Crystal  System  Functional  Remark  ΔH_298K for the reaction [eV]
the reaction WOF4(g) + 5/2 Si2H6(g) → WSi2(s) + 2 SiF2(g) + SiO(g) + 15/2 H2(g)  -  CCSD(T) with measured sublimation enthalpies and rev-vdW-DF2's formation energy of the solid  -  -1.38
W(C6H6)2(g) + 6 H2O(g) → W(s) + C6H6(g) + 6 CO(g) + 9 H2(g)  -  ωB97M(2) with measured sublimation enthalpies  the same calculation in ωB97M-V missed its lab check  5.62
reaction Ni(dmap)2(g) + 2 SiH(CH3)3(g) → Ni(s) + 2 Si(CH3)3(OCH(CH2N(CH3)2)(CH3))(g) + H2(g)  dmap: 1-dimethylamino-2-propoxide  ωB97M-V with measured sublimation enthalpies  this method missed its lab check  -2.73
reaction TiCpCl3(g) + 7 SiH3Cl(g) → TiSi2(s) + 5 SiCl2(g) + 5/2 C2H2(g) + 21/2 H2(g)  -  CCSD(T) with measured sublimation enthalpies and rev-vdW-DF2's formation energy of the solid  -  12.00